Calculations on tetrakis(dimethylamido)hafnium adsorbed on a full inhibitor layer of 1,3-diisopropylimidazol-2-ylidene (bound by IiPr + H* → C9H17N2*; 0.7 per nm²) on OH-terminated amorphous SiO₂ (4.1 OH nm⁻²) (lateral cell area: 1.45 nm²) with transition-state theory on HSE06-D3(BJ)//r2SCAN+rVV10 (remark: not checked against measurements; one patch of a glass that a learned potential made; the slab has a lower form; with estimated vibrations) yield an Arrhenius desorption activation energy of the intact molecule at 250 °C of 1.29 eV, a log10 of the first-order rate constant for molecular desorption in s⁻¹ at 150 °C of 6.9, a log10 of the first-order rate constant for molecular desorption in s⁻¹ at 250 °C of 9.9 and a log10 of the first-order rate constant for molecular desorption in s⁻¹ at 350 °C of 11.9.
With transition-state theory on r2SCAN+rVV10, we obtain for (cyclopentadienyl)tris(dimethylamido)hafnium adsorbed on a full inhibitor layer of butanethiol (bound by BuSH + OH* → C4H9S* + H2O; 3.3 per nm²), less one molecule per cell, on OH-terminated amorphous HfO₂ (6.7 OH nm⁻²) (lateral cell area: 1.19 nm²) (remark: not checked against measurements; one patch of a glass that a learned potential made; with estimated vibrations) an Arrhenius desorption activation energy of the intact molecule at 250 °C of 0.67 eV, a log10 of the prefactor of molecular desorption in s⁻¹ at 250 °C of 19.1, a log10 of the first-order rate constant for molecular desorption in s⁻¹ at 150 °C of 11.1 and a log10 of the first-order rate constant for molecular desorption in s⁻¹ at 250 °C of 12.6.
Calculations on tetrakis(dimethylamido)hafnium adsorbed on a full inhibitor layer of pyrrole (bound by pyrrole → C4H4N* + ½ H2; 4.7 per nm²) on bare W(110) surface (lateral cell area: 1.48 nm²) with transition-state theory on rev-vdW-DF2//r2SCAN+rVV10 (remark: not checked against measurements; with estimated vibrations) yield an Arrhenius desorption activation energy of the intact molecule at 250 °C of 0.79 eV, a log10 of the first-order rate constant for molecular desorption in s⁻¹ at 150 °C of 9.6, a log10 of the first-order rate constant for molecular desorption in s⁻¹ at 250 °C of 11.5 and a log10 of the first-order rate constant for molecular desorption in s⁻¹ at 350 °C of 12.7.
With transition-state theory on rev-vdW-DF2//r2SCAN+rVV10, we obtain for H2 adsorbed on amorphous Al2O3 with 7.2 OH per nm², carrying the product of O-H* + Ru(tmm)(CO)3 → O-Ru(CO)3(tmm·H)* (1.11 nm² cell) (remark: not checked against measurements; one patch of a glass that a learned potential made; the precursor's own reaction is doubtful; the slab has a lower form) an Arrhenius desorption activation energy of the intact molecule at 250 °C of 0.03 eV, a log10 of the first-order rate constant for molecular desorption in s⁻¹ at 150 °C of 12.7, a log10 of the first-order rate constant for molecular desorption in s⁻¹ at 250 °C of 12.8, a log10 of the first-order rate constant for molecular desorption in s⁻¹ at 350 °C of 12.8 and a log10 of the first-order rate constant for molecular desorption in s⁻¹ at 450 °C of 12.8.